DFT results

We ran HSE06 on r2SCAN geometries on an O atom (bonded to 3 Ga; 3.85 Å from the defect) at interstitial H (charge +1; as a hydroxyl; nearest metals Ga at 2.4 Å, Ga at 2.4 Å, Ga at 2.6 Å, Ga at 2.7 Å and Ga at 3.4 Å) in amorphous Ga2O3 (remark: such values missed their lab check; a learned potential made the glass) and found that its ¹⁷O quadrupole coupling constant (C_Q) is 5.57 MHz.
When an O atom (bonded to 3 In; 3.07 Å from the defect) at an O vacancy holding one H (charge +1; as H on metal; the missing O was bonded to 1 Ga and 3 Zn; nearest metals Zn at 2.0 Å, Zn at 2.2 Å, Ga at 2.3 Å, Zn at 2.7 Å and Zn at 3.3 Å) in a-In–Ga–Zn–O with cation ratio In:Ga:Zn = 2:1:2 is calculated with r²SCAN (remark: such values missed their lab check; a learned potential made the glass), the ¹⁷O quadrupole coupling constant (C_Q) is 2.70 MHz and the EFG tensor asymmetry is 0.25.
When an O atom (bonded to 3 Ga at 1.87 to 1.92 Å) (the higher in coupling of 2 such) in amorphous Ga-Zn oxide (Ga:Zn = 5:1) (defect-free, quenched sample 5) is calculated with HSE06 on r2SCAN geometries (remark: such values missed their lab check; a learned potential made the glass), the ¹⁷O quadrupole coupling constant (C_Q) is 5.37 MHz.
When an O atom (bonded to 2 Ga and 2 Zn; 3.76 Å from the defect) at interstitial H (charge +1; as a hydroxyl; nearest metals Zn at 2.5 Å, Ga at 2.5 Å, Ga at 2.6 Å, Zn at 2.6 Å and Ga at 2.7 Å) in a-In–Ga–Zn–O with cation ratio In:Ga:Zn = 1:4:1 is calculated with LAK on r2SCAN geometries (remark: such values missed their lab check; a learned potential made the glass), the ¹⁷O quadrupole coupling constant (C_Q) is -2.02 MHz.